HSE06 ΔSCF on r2SCAN geometries predicts that a Ga atom (neighbours O at 1.80, 1.83 and 1.89 Å; H at 1.57 Å; nearest metal Zn at 2.72 Å; 1.57 Å from the defect) at an O vacancy holding two H (charge 0; as two H on metals; the missing O was bonded to 2 In and 1 Ga; nearest metals Ga at 1.9 Å, In at 2.3 Å, In at 2.3 Å, In at 3.5 Å and Zn at 4.0 Å) in amorphous InGaZnO4 of low density (4.75 g/cm³) (remark: not checked against measurements; a learned potential made the glass) has a Ga 2p BE shift vs. mean Ga BE of the defect-free film of -0.19 eV.
HSE06 ΔSCF on r2SCAN geometries predicts that a Ga atom (neighbours O at 1.82, 1.90, 1.99, 2.00 and 2.01 Å; nearest metal Ga at 2.89 Å; 2.43 Å from the defect) at interstitial H (charge +1; as a hydroxyl; nearest metals Ga at 2.4 Å, Ga at 2.5 Å, Ga at 2.6 Å, Ga at 2.6 Å and Ga at 2.7 Å) in amorphous Ga2O3 (remark: not checked against measurements; a learned potential made the glass; without the cell's charged background, about 0.2 eV higher per unit of positive charge) has a Ga 2p BE shift vs. mean Ga BE of the defect-free film of 0.42 eV.
r2SCAN ΔSCF gives a Ga atom (neighbours O at 1.81, 1.82 and 1.84 Å; H at 1.69 Å; nearest metal Ga at 2.99 Å; 1.69 Å from the defect) at an O vacancy holding one H (charge +1; as H on metal; the missing O was bonded to 3 Ga; nearest metals Ga at 1.7 Å, Ga at 1.9 Å, Ga at 2.0 Å, Zn at 3.5 Å and Zn at 3.5 Å) in amorphous In-Ga-Zn oxide (In:Ga:Zn = 1:3:2) (remark: not checked against measurements; a learned potential made the glass; without the cell's charged background, about 0.2 eV higher per unit of positive charge) a Ga 2p BE shift vs. mean Ga BE of the defect-free film of 0.21 eV.